DFT results

## freestanding ZrO2 membrane with (110) faces and 6 cation layers, derived from the monoclinic P21/c polymorph, without adsorbed species
r2SCAN on r2SCAN+rVV10 geometries results
remark: not checked against measurements
surface energy (mean of both faces): 1.5 J/m²
energy relative to the bulk monoclinic (P21/c) phase: 593.3 meV per cation
magnitude of the difference between its faces' vacuum levels: 0.00 eV

## a free-standing (101) film of 5 cation layers cut from tetragonal (P42/nmc) Hf0.5Zr0.5O2, indexed on a 3.6 × 3.6 × 5.2 Å cell, Hf and Zr in alternate planes, at +1.5% biaxial strain, bare
one-shot HSE06 on r2SCAN+rVV10 orbitals and geometries results
remark: not checked against measurements; it may have no barrier to the lower form; only metastable
surface energy (mean of both faces, relative to the equally strained crystal): 1.2 J/m²
energy relative to the bulk monoclinic (P21/c) phase without strain: 490.0 meV per cation

## a free-standing (010) film of 6 cation layers cut from monoclinic (P21/c) HfO2, with 2 H2O taken up on each face per 26 Å² cell
one-shot HSE06 on r2SCAN+rVV10 orbitals and geometries results
remark: the same calculation in r2SCAN+rVV10 missed its lab check
surface energy (mean of both faces, relative to the crystal and free H2O at 0 K): -0.1 J/m²
energy change from the bare film (per H2O taken up, negative if favorable): -1.267 eV

## a free-standing (100) film of 8 cation layers cut from anatase (I41/amd) TiO2, bare
r2SCAN+rVV10 results
remark: not checked against measurements
surface energy (mean of both faces): 1.0 J/m²
magnitude of the difference between its faces' vacuum levels: 0.00 eV